Computed values

1. wurtzite-type GaN with calcium substituted on 8.33% and zirconium on 8.33% of the cation sites, (0001) layer under equibiaxial strain of 0%, one Ga$_{40}$Ca$_{4}$Zr$_{4}$N$_{48}$ special quasi-random cell, domain-wall-free polarity inversion through the h-BN-like layered structure: r²SCAN (remark: the same calculation in r2SCAN+rVV10 missed its lab check; real films switch at far lower fields) ideal coercive field from the steepest point of the switching energy profile, forward 34.9 MV/cm, E$_{c}$,int from the path's maximum slope, backward direction 34.0 MV/cm
2. trigonal HfS$_{2}$ [P$\bar{3}$m1, No. 164], 1T, (0001)[2$\bar{1}$$\bar{1}$0] shear, other stresses relaxed: r²SCAN+rVV10 (remark: the indices depend on the axes' setting, which may be turned 180° about c from the usual one) separation of the hafnium–sulfur neighbours most extended by the load when sheared to 8.4% strain 2.541 Å, separation of the hafnium–sulfur neighbours most extended by the load when sheared to 9.5% strain 2.541 Å, separation of the hafnium–sulfur neighbours most extended by the load when sheared to 10.5% strain 2.541 Å, separation of the hafnium–sulfur neighbours most extended by the load when sheared to 14% strain 2.540 Å
3. amorphous InGaZnO$_{4}$ with a low mass density of 5.53 g cm⁻³, O atom (of those within 4 Å) whose 1s level changes most at an O vacancy (charge 0): r²SCAN with a full core hole (remark: such values missed their lab check; a learned potential made the glass; some sites may ionize in a larger cell; some sites include a lasting rearrangement of the glass) mean O K-edge leading-edge position at 0.25 Mb for the 4 sites with 1 In and 2 Ga in the first coordination shell (1 eV broadening, calibrated to the experimental ZnO peak position) 532.32 eV, mean O K-edge absorption onset over the 7 sites bonded to 1 In, 1 Ga and 1 Zn (cross-section threshold 0.25 Mb, 1 eV broadening, calibrated to the measured ZnO peak) 531.66 eV, O K-edge XAS centroid (528–548 eV, 1 eV broadening, calibrated to the measured ZnO peak, averaged over 32 sites) 538.54 eV, O K-edge XANES centroid energy (min. of 32 sites, range 528–548 eV, broadening 1 eV, calibrated to the expt. ZnO peak) 538.03 eV, highest O K-edge XAS centroid among 32 sites (528–548 eV window, 1 eV broadening, aligned to the experimental peak of ZnO) 539.03 eV, site-to-site variation (1σ) in the O K-edge XAS centroid energy across 32 sites 0.28 eV
4. monoclinic HfO$_{2}$, (F$_{\mathrm{i}}$–Ba$_{\mathrm{Hf}}$) defect complex, charge 0, spin 1/2, about C1 symmetry, nucleus: F with 3 Hf at 2.17 to 2.66 Å, 2 O at 2.27 to 2.37 Å and 1 Ba at 2.40 Å, part of the defect, 3.02 Å from the atom with the most spin: DD-PBE0 on HSE06 geometries (remark: a lower, rearranged state exists) isotropic ¹⁹F hyperfine coupling constant -2.41 MHz, anisotropic hf coupling A$_{aniso}$ of ¹⁹F (A∥ = A$_{iso}$ + 2A_aniso) 2.08 MHz, Voronoi spin population of the atom 0.001 electrons